AuK₃Ge₄ in #59, 197Au Mössbauer effect by r2SCAN → gold quadrupole splitting Δ -4.97 mm/s, Vzz at the Au nucleus -46.7 ×10²¹ V/m², ηQ(Au) 0.12
LaTiIr in P4/nmm, 193Ir Mössbauer spectrum by r2SCAN → iridium quadrupole splitting Δ 2.35 mm/s, Vzz at the Ir nucleus 15.2 ×10²¹ V/m², ηQ(Ir) 0.00
IrRhMg₂O₈ in #65, 193Ir Mössbauer effect by r2SCAN → iridium quadrupole splitting Δ 3.25 mm/s, Vzz at the Ir nucleus 18.6 ×10²¹ V/m², ηQ(Ir) 0.92
AuRuBaP in #129, 197Au Mössbauer effect by r2SCAN → gold quadrupole splitting Δ 4.63 mm/s, Vzz at the Au nucleus 43.6 ×10²¹ V/m², ηQ(Au) 0.00
Al₃AuMg₃Ge₂ in #189, 197Au Mössbauer effect by r2SCAN → gold quadrupole splitting Δ -0.45 mm/s, Vzz at the Au nucleus -4.27 ×10²¹ V/m², ηQ(Au) 0.00
AuTiZrN in #63, 197Au Mössbauer effect by r2SCAN → gold quadrupole splitting Δ 3.13 mm/s, Vzz at the Au nucleus 29.2 ×10²¹ V/m², ηQ(Au) 0.26
IrNi₃Y₂Si₄ in #115, 193Ir Mössbauer effect by r2SCAN → iridium quadrupole splitting Δ -1.75 mm/s, Vzz at the Ir nucleus -11.3 ×10²¹ V/m², ηQ(Ir) 0.00
IrK₂Te₃O₁₂ in #12, 193Ir Mössbauer effect by r2SCAN → iridium quadrupole splitting Δ 3.82 mm/s, Vzz at the Ir nucleus 22.5 ×10²¹ V/m², ηQ(Ir) 0.79